Q³ α-cristobalite SiO2(101) surface (4.9 SiOH nm⁻²), gain peak (mostly the antisymmetric N-C stretch of CH3 bonded to N) in the infrared difference spectrum (after less before, reacting groups only, field normal to the surface, 20 cm-1 line width) of the step Hf-O-H* + Zr(NMe2)4 → Hf-O-Zr(NMe2)3* + HNMe2 (earlier: HfCl4 binds at O-H and loses Cl as HCl, then H2O replaces the grafted group's Cl with OH, releasing HCl (three times)), 1.6 nm² per periodic cell by r2SCAN+rVV10 (remark: such values missed their lab check in r2SCAN+rVV10; the product may have lower forms) => wave number (harmonic) 1179 cm^-1
HfO2 (space group Pca21), Sc on Hf's site next to interstitial H, charge 0, C1 symmetry, local vibrational mode: the highest of 3, mainly a stretch of O-H by RPBE at r2SCAN's lattice => wave number within the harmonic approximation 3533 cm^-1